{"formula": "BaSnF6 (barium tin fluoride)", "sg": "No. 148", "case": "Ba-site Nd", "xc": "HSE06", "remark": "4f levels left out", "E(-/+) - E_VBM [eV]": 6.28, "E_CBM - E(-/+) [eV]": 1.57}
{"formula": "Sr2Cu2HfS5 (strontium copper hafnium sulfide)", "sg": "No. 12", "case": "(20-1) face, a half-occupied layer of HfS2 termination above Cu, from the bulk band edges", "xc": "r²SCAN", "ionization potential (IP) [eV]": 5.47}
{"formula": "Ba4Nb2TeO12", "sg": "No. 160", "case": "Te-site Sb", "xc": "r2SCAN with HSE06 band edges", "E_ZPL (electron capture, initial charge 0) [eV]": 3.27, "d_FC (electron capture, initial charge state 0) [eV]": 1.12, "average phonon energy ⟨ħω⟩ for electron trapping at a defect of charge 0 [meV]": 48, "lower bound on the Huang–Rhys factor S for electron capture in charge state 0": 23.3, "classical electron capture barrier for charge state 0 [eV]": 1.02, "vertical emission energy for radiative electron capture by the 0 state [eV]": 2.14}
{"formula": "Mg0.114Zn0.886Te", "sg": "P63mc", "case": "random alloy", "xc": "HSE06", "calculated band gap E_g [eV]": 2.40}
{"formula": "MgB9N", "sg": "No. 166", "case": "N-site Si", "xc": "r2SCAN with HSE06 band edges", "remark": "further charges may be stable", "emission linewidth at 300 K for hole capture by the -1 charge state [eV]": 0.46}
{"formula": "Si", "case": "vacancy-H pair (V_Si–H_i)", "xc": "HSE06", "E(0/+) - E_VBM [eV]": 0.18, "E_CBM - E(0/+) [eV]": 0.97, "E(-/0) - E_VBM [eV]": 0.78, "E_CBM - E(-/0) [eV]": 0.37}
{"formula": "Ba3CoRu2O9 (barium cobalt ruthenium oxide)", "sg": "No. 63", "case": "(001) face, a half-occupied layer of Co termination above BaO3, from the bulk band edges", "xc": "r2SCAN+U", "electron affinity [eV]": 3.29}
{"formula": "SrRuF6 (strontium ruthenium fluoride)", "sg": "No. 2", "case": "(1-10) face, F termination above F and F, from the bulk band edges", "xc": "r²SCAN", "electron affinity [eV]": 6.40}
{"formula": "CsNaTiO3 (cesium sodium titanium oxide)", "sg": "No. 63", "case": "H interstitial, in the growth that favours it most", "xc": "r2SCAN with HSE06 band edges", "E_f(q = +1, E_F = E_VBM) [eV]": -1.58, "E_f(q = 0, E_F = E_VBM) [eV]": 2.32, "E_f(q = -1, E_F = E_VBM) [eV]": 6.49}
{"formula": "Bi2In4S9 (bismuth indium sulfide)", "sg": "No. 11", "case": "neutral missing Bi atom, site 2e at 0.1 0.25 0.1, Bi-rich", "xc": "r2SCAN+rVV10", "formation energy before relaxation [eV]": 5.00, "net moment change [Bohr magnetons]": 1}
{"formula": "Zn3Te2Se", "sg": "No. 9", "case": "Zn-site Al, site 4a at 0 0.08 0", "xc": "r2SCAN+rVV10 with HSE06 band edges", "E(0/+) - E_VBM [eV]": 2.21, "E_CBM - E(0/+) [eV]": 0.02}
{"formula": "PbIn2I2Br2", "sg": "C2/m", "xc": "HSE06", "calculated energy band gap of an isolated layer [eV]": 2.78}
{"formula": "Ca3SiO", "sg": "No. 74", "case": "O-site F", "xc": "r2SCAN with HSE06 band edges", "E(0/+) - E_VBM [eV]": 0.59, "E_CBM - E(0/+) [eV]": 0.00}
{"formula": "K2SrP4O12", "sg": "I-4", "case": "N on O's site, site 8g at 0.05 0.8 0.57", "xc": "r2SCAN with HSE06 band edges", "number of unpaired spins in charge state +1": 0.00, "number of unpaired spins in charge state 0": 1, "number of unpaired spins in charge state -1": 0.00}
{"formula": "(110) FeSi-type RuSi surface", "sg": "No. 198", "case": "Si termination above RuSi", "xc": "r²SCAN", "workfunction [eV]": 5.19}
{"formula": "AgCd2AlTe4", "sg": "I-42m", "case": "In on Cd's site", "xc": "DD-RSH-CAM", "remark": "further charges may be stable", "E(-/+) - E_VBM [eV]": 1.91, "E_CBM - E(-/+) [eV]": 0.31}